DFT-r2SCAN gives TaCu2Co3Al3 in Amm2 an average distance between Ta and its 13 nearest neighbours of 2.710 Å.